DFT results

Calculations on SrCaRu2O6 [Amm2] (-0.8% uniaxial strain along [001]) with MACE-MPA-0 (machine-learned potential) yield an elastic strain energy of 0.359 meV atom⁻¹ and a uniaxial stress (tension positive) of -1.183 GPa.

With PBEsol, we obtain for SnWO5 [Amm2, No. 38] (biaxially strained by -1% in the (010) plane) an elastic strain energy of 3.698 meV atom⁻¹ and an average in-plane normal stress (+ tensile, − compressive) of -4.315 GPa.

Calculations on Mg3Cd4HgSe8 [Pm, No. 6] (biaxially strained by +2% in the (010) plane) with SevenNet-0 (machine-learned potential) yield an elastic strain energy of 4.635 meV atom⁻¹ and an average in-plane normal stress (+ tensile, − compressive) of 1.300 GPa.

With r2SCAN+D4, we obtain for AlAs (-3% uniaxial strain parallel to [111]) an elastic strain energy of 9.127 meV atom⁻¹ and a uniaxial stress (tension positive) of -4.266 GPa.

Calculations on NbTi3Si2Ge2 [Pmmm] (+2.25% uniaxial strain along [010]) with PBEsol yield an elastic strain energy of 2.529 meV atom⁻¹ and a uniaxial stress (tension positive) of 2.977 GPa.

Calculations on alpha-LiIO3 (biaxially strained by -1% in the (0001) plane) with PW91 yield an elastic strain energy of 0.954 meV atom⁻¹ and an average in-plane normal stress (+ tensile, − compressive) of -1.184 GPa.

Calculations on Ga2Al2Sb3P [P3m1] (+3% biaxial strain in the (0001) plane, other dimensions held) with PBE (remark: doubtful: it includes the strain energy of another functional's geometry) yield an elastic strain energy of -0.209 meV atom⁻¹.

Calculations on Ti3GeO8 [Cm, No. 8] (biaxially strained by +3% in the (100) plane) with PET-OMat-S+D3(BJ) (machine-learned potential) yield an elastic strain energy of 17.32 meV atom⁻¹ and an average in-plane normal stress (+ tensile, − compressive) of 7.845 GPa.

Calculations on Co2Pd [P-3m1, No. 164] (+0.75% uniaxial strain parallel to [0001]) with MEAM (force field) yield an elastic strain energy of 0.644 meV atom⁻¹ and a uniaxial stress (tension positive) of 2.228 GPa.

Calculations on Ti8C5 [R-3m, No. 166] (+0.75% uniaxial strain parallel to [0001]) with PET-OMAD-S (machine-learned potential) yield an elastic strain energy of 0.571 meV atom⁻¹ and a uniaxial stress (tension positive) of 2.079 GPa.

Calculations on NaLiTaNbO6 [R3, No. 146] (+0.5% uniaxial strain parallel to [1-100]) with PBE yield an elastic strain energy of 0.088 meV atom⁻¹ and a uniaxial stress (tension positive) of 0.760 GPa.

With PET-OMat-S (machine-learned potential), we obtain for CsCaI2Br [Pmmm, No. 47] (+2% (001) biaxial strain, out-of-plane dimension fixed) an elastic strain energy of 3.879 meV atom⁻¹ and an average in-plane normal stress (+ tensile, − compressive) of 0.658 GPa.

Calculations on TiTaC2 [R-3m, No. 166] (biaxially strained by +3% in the (0001) plane) with PET-OMat-S (machine-learned potential) yield an elastic strain energy of 32.73 meV atom⁻¹ and an average in-plane normal stress (+ tensile, − compressive) of 15.73 GPa.

With LDA, we obtain for Cd2HgSTe2 [Imm2, No. 44] (+1.6% uniaxial strain parallel to [001]) an elastic strain energy of 0.604 meV atom⁻¹ and a uniaxial stress (tension positive) of 0.409 GPa.

Calculations on YLuTa2O8 [C2] (+1.2% biaxial strain in the (001) plane) with MACE-MPA-0 (machine-learned potential) yield an elastic strain energy of 2.451 meV atom⁻¹ and an average in-plane normal stress (+ tensile, − compressive) of 2.552 GPa.

Calculations on WS3 [Pm-3m, No. 221] (biaxially strained by +1.5% in the (001) plane) with r²SCAN (remark: doubtful) yield an elastic strain energy of 7.883 meV atom⁻¹.